## Cu2Al3 [P-3m1], interstitial N next to a vacancy of Al, vacancy on the 1a Al site
LAK + defect scattering theory results
remark: not checked against measurements; only metastable, as the same atoms are lower as a pair
direction-averaged residual resistivity per atomic percent in the dilute limit: 36.2 μΩ cm per at.%

## the reaction HCOOH* → HCO* + OH* on Mo(110) precovered with 2.7 N(CH3)2 per nm², 1.12 nm² cell
RPBE//rev-vdW-DF2 results
remark: not checked against measurements
surface reaction energy ΔE, each adsorbate in its own cell: -1.53 eV

## beta-Ga2O3 [C2/m, No. 12], Li at an interstitial site complexed with Be incorporated on the Ga sublattice, charge +1, spin 1/2, on the Ga site with 4 O at a mean 1.84 Å, about Cs symmetry, nucleus: Ga with 6 O at 1.91 to 2.08 Å, 2.08 Å from the atom with the most spin, mean of 2 alike
hybrid DFT (HSE06) results
remark: the isotropic part lacks core polarization
⁶⁹Ga principal hyperfine coupling constant (smallest in magnitude): -51.9 MHz
intermediate-magnitude principal value of the ⁶⁹Ga hyperfine tensor: -52.8 MHz
largest-magnitude principal value of the ⁶⁹Ga hyperfine tensor: -53.7 MHz

## In-Ga-Zn oxide (amorphous, 4:1:1 metal atomic ratio), O atom (neighbours In at 2.13 Å (which has 5 O), In at 2.16 Å (5 O), In at 2.29 Å (6 O), In at 2.49 Å (6 O); 3.67 Å from the defect) at an O vacancy holding one H (charge +1; as H on metal; the missing O was bonded to 3 In; nearest metals In at 2.1 Å, In at 2.2 Å, In at 2.9 Å, In at 3.7 Å and In at 3.7 Å)
LAK ΔSCF on r2SCAN geometries results
remark: not checked against measurements; a learned potential made the glass; without the cell's charged background, about 0.2 eV higher per unit of positive charge
O 1s core-level binding energy shift relative to the O average in the defect-free film: 0.08 eV

## monoclinic HfO2 [P21/c, No. 14], Pd incorporated on the Hf sublattice, charge +1, spin 1/2, about C1 symmetry, nucleus: O with 3 Hf at 2.03 to 2.16 Å, 2.94 Å from the atom with the most spin
PBEsol on HSE06 geometries results
¹⁷O isotropic hyperfine coupling constant: -2.71 MHz
axial component of the ¹⁷O hyperfine tensor, (A∥ − A_iso)/2: -8.18 MHz
e²qQ/h for ¹⁷O: -1.14 MHz
Voronoi spin population of the atom: 0.052 electrons

## Si4O5N2/Si(001), O atom (bonded to 2 Si at 1.62 to 1.67 Å with an angle of 129°; 1.9 Å from the defect's centre; 5.2 Å into the amorphous Si4O5N2 from the other interface) at a Si dangling bond (backed by two N and one O) with added F (charge 0; 4.1 Å into the amorphous Si4O5N2 from the interface) in a stack
PBEsol ΔSCF on HSE06 geometries results
remark: atoms' shifts narrowly missed their lab check; one small model of the interface
O 1s BE shift (reference: mean peak position inside the amorphous Si4O5N2, defect absent): 0.50 eV
initial-state term of the O 1s XPS chemical shift, measured from the mean peak position within the amorphous Si4O5N2 layer of the model without the defect: 0.51 eV
final-state contribution to the O 1s core-level shift relative to the mean line inside defect-free amorphous Si4O5N2: -0.01 eV

## wurtzite ZnS alloyed with Ca at 8.33% of the cation sites, stress-free, one quasi-random Zn44Ca4S48 cell
hybrid DFT (HSE06) results
remark: this method missed its lab check
calculated VBM–CBM gap (counting any defect levels): 3.36 eV

## alpha-GaN, Li at an interstitial site complexed with Zn incorporated on the Ga sublattice, in its lowest form at each charge
DFT (r2SCAN) results
remark: not checked against measurements
lowest principal value of the force dipole tensor at defect charge q = 0 (positive when it dilates the crystal): 6.4 eV
second-largest principal component of the elastic dipole tensor for charge state 0 (positive if the defect expands the lattice): 6.8 eV
maximum eigenvalue of the elastic dipole tensor P_ij for q = 0 (positive = expansive): 7.9 eV

## Si0.5Ge0.5(100)-(2×1) with the dangling bond of every dimer atom saturated by one Cl, surface Si atom (bonded to Cl, Si and 2 Ge, and to N of the adsorbate; 1.9 Å below the adsorbate-free surface's top heavy atom) beside intact adsorbed aniline, coverage 0.82 per nm²
r2SCAN+rVV10 results
remark: one random arrangement of the alloy
Si–Cl bond length: 2.19 Å
Si–Si bond length: 2.36 Å
min. Si-Ge bond distance: 2.43 Å
distance from Si to its farthest bonded Ge neighbor: 2.62 Å
Si–N bond length to the adsorbate: 1.99 Å

## (10-10) face of AlN with no preadsorbed species, etch step *AlCl2 + HCl(g) → *AlCl2-Cl + H (on 1 N), where Cl is shared with Al (HCl splitting its H-Cl bond; once the site has reacted with 2 HCl), 0.93 nm² cell
HSE06-D3(BJ)//r2SCAN+rVV10 results
remark: the molecule first splits at other atoms; the reference surface relaxed to a lower form; the saddle covers only a later part of the step; the site starts with other ligands than the equation's
calculated transition-state bandgap of the thin slab with surface states: 3.47 eV

## Si2Cl6 adsorbed on Si-terminated Mo3Si(110) precovered with 3.0 PF3 per nm², 1.35 nm² cell
rev-vdW-DF2 results
remark: this method missed its lab check on clean surfaces
E_ad (negative = bound): -0.59 eV

## c-Si, substitutional Te atom complexed with a substitutional C atom, net spin 1 μB at charge +1 and 0 μB at charge 0
HISS results
remark: such values missed their lab check
E_rel (q = +1, from the q = 0 geometry): 0.16 eV
Huang–Rhys S of the final charge state +1 after a vertical transition at the geometry of charge state 0: 4.3
effective harmonic phonon energy of the q = +1 potential energy curve in the +1/0 configuration coordinate diagram: 36 meV
E_rel (q = 0, from the q = +1 geometry): 0.16 eV
Huang–Rhys S of the final charge state 0 after a vertical transition at the geometry of charge state +1: 4.1
effective harmonic phonon energy of the q = 0 potential energy curve in the +1/0 configuration coordinate diagram: 39 meV

## bare (110)-oriented tantalum surface, ordered monolayer of the alkyne C12H5F17 (R-C≡CH → RCC* + ½ H2, R = 1H,1H,2H,2H-perfluorodecyl), 3.72 molecules per nm², 2 per cell
optB88-vdW on rev-vdW-DF2 geometries results
remark: not checked against measurements; noisy by about 0.05 eV
substrate work function before coating: 4.99 eV

## aqueous conversion of [Co(C6H8N3O2)(H2O)3]⁺ (octahedral, quartet, ligand bound by 1 amine N, 1 carboxyl O and 1 ring N, protonated at ring N) to [Co(C6H8N3O2)(H2O)2]⁺ (square pyramidal, quartet, ligand bound by 1 amine N, 1 carboxyl O and 1 ring N, protonated at ring N), balanced by liquid water; ligand, in any protonation state: L-histidinate
LC-ωPBE-D3(BJ)/SMD//B3LYP-D4 with no outer waters results
remark: not checked against measurements
ΔG° at 25 °C: 8.0 kJ mol⁻¹

## 3C-GaP, Pd incorporated on the Ga sublattice, in its lowest form at each charge
hybrid DFT (HSE06) results
remark: the spin is unsure; not checked against measurements
(-/0) CTL above the VBM: 0.82 eV
rate of change with pressure of E_T − E_V for the (0/-1) level: -4 meV/GPa
pressure derivative of the (0/-1) level depth below the conduction-band minimum: -16 meV/GPa

## surface reaction SiCl4(ad) → SiCl3(ad) + Cl(ad) on the Si termination of tetragonal WSi2(112) in the presence of preadsorbed Si (14.5 atoms per nm²), 1.24 nm² cell
RPBE//rev-vdW-DF2 results
remark: the surface itself rearranges; the search may have missed a lower arrangement of the layer; the saddle is mainly another motion than the bond's breaking
reverse barrier height, E_b,rev, from products at infinite separation on the surface: 2.16 eV

## α-cristobalite SiO2(101) with 4.9 single silanols per nm², band of the C-O stretch of CO bonded to Ru (the lower in wavenumber of 2 such; one mode per cell) at the reacting site after the step Ru(chd)(CO)3 → Ru(chd)(CO)2* + CO (chd = 1,3-cyclohexadiene), 1.6 nm² cell
r2SCAN+rVV10 results
remark: such values missed their lab check in r2SCAN+rVV10; the product may have lower forms
harmonic frequency: 1928 cm-1
harmonic vibrational frequency upon H-to-D isotopic substitution: 1927 cm-1

## ferroelectric o-phase (Pca21) HfO2 (001) layer between two grounded W (110) contacts, 8 cation planes thick, bcc W strained to fit the film, abrupt single-domain model, polarization counted from cubic fluorite, with 1/2 N added for each outermost cation at its top interface, polarized toward the top interface, planes counted from the interface that the polarization points away from
r2SCAN+rVV10 results
remark: not checked against measurements
mean Bader charge per cation in cation plane 1: 2.44 e
mean Bader charge per cation in cation plane 2: 2.65 e
mean Bader charge per cation in cation plane 3: 2.65 e
mean Bader charge per cation in cation plane 4: 2.66 e
mean Bader charge per cation in cation plane 5: 2.66 e
mean Bader charge per cation in cation plane 6: 2.66 e

## the reaction Mo((CH3)3CN)2(N(CH3)2)2* → Mo((CH3)3CN)2(N(CH3)2)* + N(CH3)2* on Si-terminated Mo5Si3(110)
rev-vdW-DF2 results
remark: this method puts whole depositions too far uphill
surface reaction energy ΔE, each adsorbate in its own cell: -1.38 eV

## ordered Hf0.5Zr0.5O2 [Pc, No. 7], zirconium–oxygen divacancy, on the O site with 2 Hf + 1 Zr neighbours at a mean 2.11 Å, net spin 0 μB at charge +2 and 1 μB at charge +1, in a metastable form at charge +2
HISS results
remark: a lower electronic state was found; the host itself traps this carrier about as well; this method missed its lab check
(+/2+) CTL above the VBM: 0.24 eV
(+/2+) CTL below the CBM: 6.25 eV

## bare (111)-oriented palladium surface, ordered monolayer of the thiol C12H26S (R-SH → RS* + ½ H2, R = dodecyl), 5.09 molecules per nm², 1 per cell
rev-vdW-DF2 results
remark: not checked against measurements; r2SCAN+rVV10's magnetism here may be an artefact
energy change per molecule on reaction of the gas with the uncoated surface (negative if energy is released): -2.34 eV
reaction energy per unit area relative to the uncoated surface and gas-phase molecules (negative = favorable): -11.9 eV/nm²
substrate work function before coating: 5.60 eV

## a regular O atom (as a self-trapping site) near the interface of amorphous Al2O3 on amorphous InGa3Zn2O8, 5.8 Å into the amorphous InGa3Zn2O8 from interface 1, at a site bonded to 1 Ga + 2 In, Fermi level at the VBM of amorphous InGa3Zn2O8
DFT (r2SCAN) results
remark: one site in one model; not checked against measurements
formation energy referenced to the neutral as-built site, charge state 0: 0.00 eV

## In-Ga-Zn oxide (amorphous, 3:1:2 metal atomic ratio), hydroxyl's O at interstitial H (charge -1; with two electrons trapped on metals)
LAK on r2SCAN geometries results
remark: such values missed their lab check; a learned potential made the glass; most sites may ionize in a larger cell; some sites aren't minima in HSE06; some sites include a lasting rearrangement of the glass; most sites are probably less stable than at charge +1
mean magnitude of the nuclear quadrupole coupling constant C_Q of ¹⁷O over the 3 sites bonded to 1 In, 1 Ga and 1 Zn: 5.32 MHz
mean absolute nuclear quadrupole coupling constant C_Q of oxygen-17 across the 3 sites bonded to 1 indium and 2 zinc neighbours: 5.59 MHz

## In(OH)2(H2O)-PH2 + H2O2 reaction in water (In–P bond oxidation, cluster model of InP), 1 further explicit water, etchant at 1 mol/L, an alternative to the lowest path found, multistep oxidation
DLPNO-CCSD(T)/CBS//B3LYP-D4 plus ωB97M-V/SMD solvation results
remark: this method missed its lab check; the metal has fewer neighbors than in many solids, so may react far more easily than its film; the metal may hold too few waters; ωB97M-V's barriers on metals are below measured ones
Gibbs free energy barrier at 25 °C (largest rise from the reactants or any preceding minimum): 112.0 kJ mol⁻¹